According to rev-vdW-DF2 on r2SCAN+rVV10 geometries, the reaction Si-O + H2O → Si-OH + H-O of one molecule with one Si-O bond in low-density amorphous SiO2 (minimum encountered when sampling such bonds) (remark: barely checked against measurements; the glass is a bond-switching model; probably about 0.2 eV too low, to judge by coupled cluster on molecules) has a barrier height ΔE‡ relative to the infinitely separated molecule and glass of 0.44 eV.
According to r2SCAN+rVV10, the reaction Si-O + H2 → Si-H + H-O of one molecule with one Si-O bond in borophosphosilicate glass with a 3:2:14 molar ratio of boron to phosphorus to silicon (model composition Si28B6P4O75) (attack on the Si of an SiO4 unit at one 1.61 Å bond chosen for a low saddle point, leaving O shared by 2 Si with a bridging angle of 149°) (remark: barely checked against measurements; the glass is a bond-switching model; other bonds change too; probably about 0.2 eV too low, to judge by coupled cluster on molecules) has a barrier height ΔE‡ relative to the infinitely separated molecule and glass of 1.73 eV and a barrier height from the molecule's lowest-energy configuration adjacent to the bond of 1.61 eV.
At the r2SCAN+rVV10 level, the reaction O-H* + Hf(NMe2)4 → O-Hf(NMe2)3* + HNMe2 (Hf(NMe2)4 = tetrakis(dimethylamido)hafnium) at a full inhibitor layer of benzenethiol (bound by PhSH + OH* → C6H5S* + H2O; 4.2 per nm²) on a-HfO2 slab with 6.7 surface OH per nm² (slab cell with a surface area of 1.19 nm²) (remark: not checked against measurements; from a constrained structure, not a true saddle; one patch of a glass that a learned potential made) shows an apparent activation energy relative to the separated reactants of 2.27 eV, a reaction barrier from the adsorbed state of 3.02 eV and a ΔE_TS = E_TS(with inhibitor) − E_TS(without inhibitor), best site on each surface of 4.33 eV.
According to optB88-vdW//r2SCAN+rVV10, the reaction Hf(NMe2)4 → Hf(NMe2)3* + NMe2* (Hf(NMe2)4 = tetrakis(dimethylamido)hafnium) at a full inhibitor layer of 2,2,6,6-tetramethyl-3,5-heptanedione (enol) (bound by Hthd → C11H19O2* + ½ H2; 1.3 per nm²) on W(110) (clean surface) (slab cell with a surface area of 1.48 nm²) (remark: not checked against measurements) has an apparent activation energy relative to the separated reactants of 0.71 eV, a reaction barrier from the adsorbed state of 1.80 eV, a ΔE_TS = E_TS(with inhibitor) − E_TS(without inhibitor), best site on each surface of 3.67 eV and a ΔE_rxn (separated reactants → adsorbed products) of 0.10 eV.
According to ωB97M-V//r2SCAN+rVV10, the reaction O-H* + MoO2Cl2 → O-MoO2Cl* + HCl at a full inhibitor layer of dichlorodimethylsilane (bound by SiMe2Cl2 + H* → SiC2H6Cl* + HCl; 3.6 per nm²), less one molecule per cell, on a-Al2O3 slab with 7.2 surface OH per nm² (slab cell with a surface area of 1.11 nm²) (remark: not checked against measurements; one patch of a glass that a learned potential made; the slab has a lower form) has an apparent activation energy relative to the separated reactants of 0.64 eV, a reaction barrier from the adsorbed state of 1.32 eV, a ΔE_rxn (separated reactants → adsorbed products) of 0.32 eV and a reaction energy from the separated reactants to the separated products of -0.05 eV.
According to r2SCAN on r2SCAN+rVV10 geometries, the reaction Si-O + H2O → Si-OH + H-O of one molecule with one Si-O bond in Al2SiO5 in the amorphous state (one scissile bond (1.57 Å, chosen for a low TS), attacked Si center bound to 4 O, leaving-group O to 1 Si and 1 Al at 147° to the scissile bond) (remark: barely checked against measurements; a learned potential made the glass; other bonds change too; probably about 0.2 eV too low, to judge by coupled cluster on molecules; the search is unsure in glasses with a metal; the attacked bond doesn't fully break) has a barrier height ΔE‡ relative to the infinitely separated molecule and glass of -0.10 eV.
At the optB88-vdW//r2SCAN+rVV10 level, the reaction [C2H5O]* + Ru(EtCp)2 → EtCp* + [C2H5O]Ru(EtCp) (Ru(EtCp)2 = bis(ethylcyclopentadienyl)ruthenium) at a full inhibitor layer of ethanol (bound by EtOH → C2H5O* + ½ H2; 6.7 per nm²), less one molecule per cell, on bare TiN(100) slab (slab cell with a surface area of 1.78 nm²) (remark: not checked against measurements; a lower path may exist; from a constrained structure, not a true saddle) shows an apparent activation energy relative to the separated reactants of 5.22 eV.
According to rev-vdW-DF2//r2SCAN+rVV10, the reaction MoO2Cl2 → MoO2Cl* + Cl* at a full inhibitor layer of hexafluoroacetylacetone (enol) (bound by Hhfac → C5HO2F6* + ½ H2; 2.6 per nm²), less one molecule per cell, on Mo(110) (clean surface) (slab cell with a surface area of 1.54 nm²) (remark: not checked against measurements) has an apparent activation energy relative to the separated reactants of -3.25 eV, a reaction barrier from the adsorbed state of 0.07 eV and a ΔE_rxn (separated reactants → adsorbed products) of -3.42 eV.
According to r2SCAN+rVV10, the reaction [C2H5O]* + Ru(tmm)(CO)3 → [C2H5O]Ru(tmm)(CO)2* + CO (Ru(tmm)(CO)3 = tricarbonyl(trimethylenemethane)ruthenium) at a full inhibitor layer of ethanol (bound by EtOH → C2H5O* + ½ H2; 5.7 per nm²), less one molecule per cell, on bare Ru(0001) (1.57 nm² cell) (remark: not checked against measurements; the top may be a constrained point on the way into the layer) has an apparent activation energy relative to the separated reactants of -0.11 eV.
According to r2SCAN+rVV10, the reaction Ru(tmm)(CO)3 → Ru(tmm)(CO)2* + CO (Ru(tmm)(CO)3 = tricarbonyl(trimethylenemethane)ruthenium) at a full inhibitor layer of (dimethylamino)trimethylsilane (bound by SiMe3(NMe2) + H* → SiC3H9* + C2H7N; 3.9 per nm²) on a-Ta2O5 slab with 4.7 surface OH per nm² (slab cell with a surface area of 1.27 nm²) (remark: not checked against measurements; from a constrained structure, not a true saddle; one patch of a glass that a learned potential made; the slab has a lower form) has an apparent activation energy relative to the separated reactants of 5.40 eV, a reaction barrier from the adsorbed state of 5.94 eV and a ΔE_TS = E_TS(with inhibitor) − E_TS(without inhibitor), best site on each surface of 4.71 eV.
According to optB88-vdW//r2SCAN+rVV10, the reaction [C4H9O]* + Ru(tmm)(CO)3 → [C4H9O]Ru(tmm)(CO)2* + CO (Ru(tmm)(CO)3 = tricarbonyl(trimethylenemethane)ruthenium) at a full inhibitor layer of butanal (bound by butanal + H* → C4H9O*; 3.0 per nm²), less one molecule per cell, on hydroxylated m-ZrO2(-111) surface (4.5 bridging OH/nm²) (slab cell with a surface area of 1.33 nm²) (remark: not checked against measurements; an unconfirmed saddle) has an apparent activation energy relative to the separated reactants of 0.82 eV and a reaction barrier from the adsorbed state of 1.94 eV.
According to optB88-vdW//r2SCAN+rVV10, the reaction Hf(NMe2)4 → Hf(NMe2)3* + NMe2* (Hf(NMe2)4 = tetrakis(dimethylamido)hafnium) at a full inhibitor layer of pyridine (bound by pyridine → C5H4N* + ½ H2; 4.7 per nm²) on bare Cu(111) (1.48 nm² cell) (remark: not checked against measurements; from a constrained structure, not a true saddle; the inhibitors move aside, over an unknown barrier) has an apparent activation energy relative to the separated reactants of 3.43 eV and a reaction barrier from the adsorbed state of 4.25 eV.
According to r2SCAN+rVV10, the reaction Na-O + H2O → Na-OH + H-O of one molecule with one Na-O bond in Na2Si2O5 in the amorphous state (minimum encountered when sampling such bonds) (remark: barely checked against measurements; a learned potential made the glass; probably about 0.2 eV too low, to judge by coupled cluster on molecules; the search is unsure in glasses with a metal; not counting bonds whose product is barely a minimum; includes a lasting rearrangement of the glass) has a barrier height ΔE‡ relative to the infinitely separated molecule and glass of -0.72 eV.
According to r2SCAN+rVV10, the reaction Ru(tmm)(CO)3 → C7H5O3Ru* + H* (by C-H scission; Ru(tmm)(CO)3 = tricarbonyl(trimethylenemethane)ruthenium) at a full inhibitor layer of ethanol (bound by EtOH → C2H5O* + ½ H2; 5.4 per nm²), less one molecule per cell, on Co(0001) (clean surface) (slab cell with a surface area of 1.47 nm²) (remark: not checked against measurements; the inhibitors move aside, over an unknown barrier; the reference layer relaxed to a lower form; the top may be a constrained point on the way into the layer) has an apparent activation energy relative to the separated reactants of 0.55 eV and a ΔE_TS = E_TS(with inhibitor) − E_TS(without inhibitor), best site on each surface of 2.94 eV.
According to ωB97M-V//r2SCAN+rVV10, the reaction N-H* + RuCpEt(CO)2 → N-RuEt(CO)2* + CpH (RuCpEt(CO)2 = dicarbonyl(cyclopentadienyl)(ethyl)ruthenium) at a full inhibitor layer of acetic acid (bound by AcOH + NH2* → C2H3O2* + NH3; 4.3 per nm²), less one molecule per cell, on NH2/NH-terminated amorphous Si3N4 (4.3 NH2/nm², 4.3 NH/nm²) (slab cell with a surface area of 1.16 nm²) (remark: not checked against measurements; its edge-sharing tetrahedra may be unusually reactive; one patch of a glass that a learned potential made; the slab has a lower form) has an apparent activation energy relative to the separated reactants of 1.86 eV, a reaction barrier from the adsorbed state of 2.80 eV, a ΔE_TS = E_TS(with inhibitor) − E_TS(without inhibitor), best site on each surface of 0.59 eV, a ΔE_rxn (separated reactants → adsorbed products) of 1.14 eV and a reaction energy from the separated reactants to the separated products of 1.58 eV.
At the rev-vdW-DF2//r2SCAN+rVV10 level, the reaction Ru(tmm)(CO)3 → Ru(tmm)(CO)2* + CO (Ru(tmm)(CO)3 = tricarbonyl(trimethylenemethane)ruthenium) at a full inhibitor layer of aniline (bound by aniline + OH* → C6H6N* + H2O; 4.2 per nm²), less one molecule per cell, on Cu2O(100) with 5.6 bridging OH per nm² (a model of copper's native oxide) (1.43 nm² cell) (remark: not checked against measurements; from a constrained structure, not a true saddle) shows an apparent activation energy relative to the separated reactants of 1.42 eV, a reaction barrier from the adsorbed state of 1.91 eV and a ΔE_TS = E_TS(with inhibitor) − E_TS(without inhibitor), best site on each surface of 0.50 eV.